1. oxygen vacancy (V_O) in low-density amorphous InGaZnO4 (ρ = 5.24 g/cm³), 168-atom sample no. 2, Fermi level at the conduction band minimum, against ½O2: DFT-r2SCAN (remark: a learned potential made the glass; not checked against measurements) formation plus migration energy for long-range diffusion, from the lowest-energy site, charge state +2 3.53 eV
2. tetragonal ZrO2 (P42/nmc) doped with nitrogen on 3.12% of the anion sites, charge-balanced by oxygen vacancies on 1.56% of the O sites, clamped to the polar phase's (111) plane at +2% biaxial strain, in its own lowest orientation, Zr32O61N2 cell: DFT-PBEsol (remark: not checked against measurements; the tetragonal cell is distorted, and is tetragonal only on average) shortest pseudocubic lattice parameter 5.105 Å, intermediate pseudocubic lattice constant 5.130 Å, longest pseudocubic axis 5.210 Å
3. gaseous PCl2(NCO), name: dichloro(isocyanato)phosphine: binary-encounter-Bethe (BEB) theory on Hartree-Fock orbitals with an ωB97M-V threshold (remark: not checked against measurements) total electron impact ionisation cross-section at 12 eV 0.258 Å², total electron impact ionisation cross-section at 15 eV 1.25 Å², total electron impact ionisation cross-section at 20 eV 3.79 Å², total electron impact ionisation cross-section at 30 eV 7.86 Å², total electron impact ionisation cross-section at 50 eV 11.5 Å², total electron impact ionisation cross-section at 70 eV 12.4 Å²
4. gallium nitride, Br replacing N, with the pure elements as reservoirs: rev-vdW-DF2 with HSE06 band edges (remark: not converged with the cell's size; not checked against measurements) E_form (EF at midgap) 2.92 eV, ground-state defect charge for EF − EV = Eg/2 2 e
5. aqueous ligand substitution [AlF3(H2O)3] + F⁻ → [AlF4(H2O)2]⁻ + H2O: ωB97M-V/SMD//B3LYP-D4 with 12 explicit outer waters (remark: this method missed its lab check; the method's mean absolute error on like measurements is 1.8 log units) log10 K_assoc at T = 25 °C 3.3, standard Gibbs free energy of reaction at 25 °C -18.7 kJ/mol
6. Co(0001) with a quarter monolayer of N: RPBE (remark: the added element's arrangement is assumed) d-band center εd (top-layer Co, vs. EF) -1.47 eV
7. amorphous In-Zn oxide (In:Zn = 1:5), Zn atom (bonded to 4 O; 3.44 Å from the defect) at an O vacancy holding one H (charge +1; as H on metal; the missing O was bonded to 4 Zn; nearest metals Zn at 2.0 Å, Zn at 2.1 Å, Zn at 2.2 Å, Zn at 2.6 Å and Zn at 3.6 Å): LAK on r2SCAN geometries (remark: such values missed their lab check; a learned potential made the glass; includes a lasting rearrangement of the glass) ⁶⁷Zn NMR quadrupolar coupling parameter C_Q 48.7 MHz
8. amorphous SiO2 with a methylated surface, used as a model of SiOCH, having 2.8 Si-CH3 and 1.4 OH per square nanometer, RuO4 adsorbed on a full inhibitor layer of octylphosphonic acid (bound by OctPO3H2 + OH* → PC8H18O3* + H2O; 0.7 per nm²), 1.45 nm² cell, gas at 10 Pa: transition-state theory on r2SCAN+rVV10 (remark: not checked against measurements; one patch of a glass that a learned potential made; the slab may have a lower form; with estimated vibrations) log10 of the equilibrium fractional coverage of the molecular (non-dissociated) precursor state at 250 °C, ignoring its reactions -7.3
9. rearranged form of fluorinated β-Ga2O3(010), with terminal F and bridging F, after replacing 0.7 O per nm² by 2 F each, removal of one surface atom as GaF3(g), 1.37 nm² cell: r2SCAN+rVV10 (remark: not checked against measurements; an upper bound) removal energy of the most easily removed site found, with surface species providing any ligands 3.90 eV
10. gas-phase reaction TiF4 + H2O → TiF3(OH) + HF: r2SCAN-D4//PBE0-D3(BJ) (remark: not checked against measurements; the saddle lies below the separated products; the barrier from the reactants' complex may be much higher) one-step barrier height in enthalpy at 298 K with respect to the free reactants 23.3 kJ/mol
11. gaseous Mo(CO)5(CNMe), name: pentacarbonyl(methyl isocyanide)molybdenum: ωB97X-D3(BJ) zero-point energy 2.441 eV
12. a-In-Ga-O (cation ratio In:Ga = 1:2), Ga atom (bonded to 4 O; 2.93 Å from the defect) at interstitial H (charge -1; as a hydroxyl; nearest metals In at 2.6 Å, In at 2.8 Å, Ga at 2.9 Å, Ga at 3.0 Å and Ga at 3.4 Å): HSE06 on r2SCAN geometries (remark: such values missed their lab check; a learned potential made the glass; metals trap two of the electrons, and in HSE06 such forms are almost never as stable as charge +1) ⁷¹Ga quadrupolar coupling constant C_Q 16.0 MHz
13. reaction Al(CH3)3F* → Al(CH3)3* + F* on Al-terminated RuAl(100) precovered with 16.7 F per nm², 1.07 nm² cell: r2SCAN+rVV10//rev-vdW-DF2 (remark: the same calculation in rev-vdW-DF2 missed its lab check on clean surfaces' barriers; the surface itself rearranges; an adsorbed state may be short-lived; the barrier may be far too high, as the path may not begin at the reactant's lowest pose; the saddle has no imaginary mode on a rigid slab; the layer rearranges into a higher form than its reference, and a lower one may exist; the search may have missed a lower arrangement of the layer) transition-state energy relative to the adsorbed reactant 0.67 eV, Ea,rev (from separately adsorbed products) 0.68 eV
14. elementary step SiHCH3* → CH3* + SiH* over the Si termination of C49-TiSi2(021) indexed with a < c < b: harmonic transition-state theory on r2SCAN+rVV10//rev-vdW-DF2 (remark: the same calculation in rev-vdW-DF2 missed its lab check on barriers) log10 of the forward rate constant in s⁻¹ at 200 °C -0.6, log10 of the forward rate constant in s⁻¹ at 300 °C 1.7, log10 of the forward rate constant in s⁻¹ at 400 °C 3.3, log10 of the reverse rate coefficient in s⁻¹ per surface site at 300 °C, for unit coverages of the reacting species -2.2
15. gas-phase dissociative ionization e⁻ + MgCp → Mg⁺ + Cp + 2 e⁻: ωB97M-V//ωB97X-D3(BJ) (remark: not checked against measurements) reaction threshold energy from thermochemistry at 0 K 9.41 eV
16. the 180° domain wall on (31-40) in wurtzite SiC, an IDB* with a kink every 3½ cells, whose step moves those kinks, at +2% biaxial strain across the polar axis: r2SCAN+rVV10 average silicon bond length within a domain 1.908 Å, avg. Si bond length, DW region 1.900 Å, ⟨d(Si)⟩, saddle point of wall motion 1.897 Å